First-principles data

When the reaction W-O + HBr → W-Br + H-O of one molecule with one W-O bond in amorphous WO3 network (avg. over 2 typical bond sites) is calculated with r2SCAN on r2SCAN+rVV10 geometries (remark: barely checked against measurements; a learned potential made the glass; its cells are open ones, with large voids; probably about 0.2 eV too low, to judge by coupled cluster on molecules; the search is unsure in glasses with a metal; many such bonds gave no path; at some sites the attacked bond doesn't fully break), the transition-state energy relative to the gas-phase molecule and pristine glass is 0.67 eV. We ran rev-vdW-DF2 on the band of the rock of CH3 bonded to C (mixed with the rock of CH3 bonded to N; the higher in wavenumber of 2 such; 2 modes per cell) at the reacting site before the step N-Hf(NH2)(NEtMe)2* + NH3 → N-Hf(NH2)2(NEtMe)* + HNEtMe (earlier: Hf(NEtMe)4 binds at N-H and loses NEtMe as HNEtMe, then NH3 replaces the grafted group's NEtMe with NH2, releasing HNEtMe) on β-Si3N4(0001) with 6.0 NH2 and 6.0 NH per nm² (1.5 nm² cell) (remark: not checked against measurements) and found that its infrared intensity I⊥ (per cell, field perpendicular to the surface plane) is 0.7 km/mol. When gaseous TeCl(NHtBu) (name: (tert-butylamido)chlorotellurium) is calculated with PBE0-D3(BJ)//ωB97X-D3(BJ) (remark: not checked against measurements), the IP_vert is 8.10 eV, the vertical first electron affinity is 0.18 eV, the adiabatic electron affinity EA_ad is 1.47 eV and the anion VDE is 2.82 eV. We ran rev-vdW-DF2 on the Al(C2H5)3–Cl bond-breaking step Al(C2H5)3Cl* → Al(C2H5)3* + Cl* on Al-terminated D023-ZrAl3(110) (remark: this method missed its lab check; only an estimate, as no saddle converged; further bonds break past the saddle) and found that its transition-state energy relative to the adsorbed reactant is 0.31 eV. When the reaction SiF3-Si(OH)3 + F⁻ (Si-Si cleavage, aqueous, Si cluster model) (plus 3 explicit H2O, etchant conc. 1 M, proceeding associatively on a path other than the lowest found) is calculated with ωB97M-V/C-PCM//B3LYP-D4 (remark: this method missed its lab check; rough, as a constrained structure stands in for a saddle), the maximum Gibbs energy rise from the reactants or any minimum to a later transition state at 25 °C is 93.4 kJ/mol. When an added F atom (bonded to 1 Si at 1.57 Å; 2.8 Å into the amorphous SiO2 from the interface) at an O vacancy with added 2 F (charge 0; 5.3 Å into the amorphous SiO2 from the interface) in a stack of atomistic model 2 of the all-amorphous SiO2-on-InGaZnO4 stack is calculated with HSE06 ΔSCF (remark: atoms' shifts narrowly missed their lab check; one small model of the interface), the F 1s core level to amorphous InGaZnO4 VBM energy separation (calibrated to one measured peak) is 683.94 eV. We ran transition-state theory on HSE06-D3(BJ)//r2SCAN+rVV10 on the reaction O-H* + O-ZnEt* → (O)2Zn* + C2H6 (later ligand exchange; following O-H* + ZnEt2 → O-ZnEt* + C2H6; the grafted Zn is bonded to one O and one OH of the surface) on hydroxylated bixbyite In2O3(111) with 3.4 bridging OH/nm² (surface cell area 1.78 nm²) (remark: r2SCAN+rVV10 missed its lab check on barriers; may be largely strain) and found that its log10 of the rate coefficient for crossing the barrier, in s⁻¹, at 100 °C is -8.7, its log10 of the rate coefficient for crossing the barrier, in s⁻¹, at 200 °C is -4.3, its log10 of the rate coefficient for crossing the barrier, in s⁻¹, at 300 °C is -1.4 and its log10 of the rate coefficient for crossing the barrier, in s⁻¹, at 400 °C is 0.7. We ran BEEF-vdW on rev-vdW-DF2 geometries on an ordered monolayer of the phosphonic acid C2H7O3P (R-PO(OH)2 → RPO3H* + ½ H2, R = ethyl) on adsorbate-free Ag(111) surface (molecules packed at 3.47 per nm², 1 to a cell) (remark: this kind of calculation missed its lab check; such changes were mostly too negative) and found that its change in work function after coating (Δφ) is -0.34 eV.